Calculated properties

| crystal | space group | theory | result |
|---|---|---|---|
| Ni3InSnS2 | R-3m | r2SCAN | mean Bader charge (Ni) 0.06 e; mean Bader charge (In) 0.67 e; mean Bader charge (Sn) 0.66 e; mean Bader charge (S) -0.76 e |
| Y3Pd2Ga7 | Cmmm | r2SCAN | mean Bader charge (Y) 1.66 e; mean Bader charge (Pd) -1.25 e; mean Bader charge (Ga) -0.35 e |
| Rb2BaPb2S4 (rubidium barium lead sulfide) | C2/m, #12 | r²SCAN+rVV10 | mean Bader charge (Rb) 0.82 e; mean Bader charge (Ba) 1.44 e; mean Bader charge (Pb) 0.76 e; mean Bader charge (S) -1.15 e |
| Yb3Rh3Ga8 intermetallic | Immm, #71 | r2SCAN | mean Bader charge (Yb) 1.42 e; mean Bader charge (Rh) -0.91 e; mean Bader charge (Ga) -0.19 e |
| Hf2Ir6B (hafnium iridium boride) | Fm-3m, #225 | r2SCAN | mean Bader charge (Hf) 1.95 e; mean Bader charge (Ir) -0.69 e; mean Bader charge (B) 0.26 e |
| TaV2Ga intermetallic | P4/mmm, #123 | r2SCAN | mean Bader charge (Ta) -0.13 e; mean Bader charge (V) 0.47 e; mean Bader charge (Ga) -0.81 e |
| LiCu2Sn intermetallic | P6_3/mmc, #194 | r2SCAN | mean Bader charge (Li) 0.86 e; mean Bader charge (Cu) -0.38 e; mean Bader charge (Sn) -0.11 e |
| La2YRu | Cmcm | r2SCAN | mean Bader charge (La) 0.74 e; mean Bader charge (Y) 0.89 e; mean Bader charge (Ru) -2.37 e |
| Rb2Ga2Te3 (rubidium gallium telluride) | C2/m, #12 | r²SCAN+rVV10 | mean Bader charge (Rb) 0.78 e; mean Bader charge (Ga) 0.53 e; mean Bader charge (Te) -0.87 e |
| CuIn2AsS2 | I-4m2, #119 | r2SCAN | mean Bader charge (Cu) 0.52 e; mean Bader charge (In) 1.08 e; mean Bader charge (As) -0.85 e; mean Bader charge (S) -0.92 e |
| NaW6CCl18 | P1, #1 | r²SCAN+U+rVV10 | mean Bader charge (Na) 0.89 e; mean Bader charge (W) 1.80 e; mean Bader charge (C) -1.59 e; mean Bader charge (Cl) -0.56 e |
| CuNi2Ge4O12 | P-1, #2 | r²SCAN+U | mean Bader charge (Cu) 1.27 e; mean Bader charge (Ni) 1.46 e; mean Bader charge (Ge) 2.49 e; mean Bader charge (O) -1.18 e |
| SrRh2(P2O7)2 | P-1 | r2SCAN | mean Bader charge (Sr) 1.72 e; mean Bader charge (Rh) 1.56 e; mean Bader charge (P) 3.88 e; mean Bader charge (O) -1.45 e |
| Zr3Co2Pd intermetallic | P4/mmm, #123 | r2SCAN | mean Bader charge (Zr) 1.37 e; mean Bader charge (Co) -1.33 e; mean Bader charge (Pd) -1.46 e |
| Pd6Si5 | P21/m | r2SCAN | mean Bader charge (Pd) -0.62 e; mean Bader charge (Si) 0.74 e |
| Ba13Sn8Si6As22 | I-42m, #121 | r²SCAN+rVV10 | mean Bader charge (Ba) 1.37 e; mean Bader charge (Sn) 0.33 e; mean Bader charge (Si) 1.21 e; mean Bader charge (As) -1.26 e |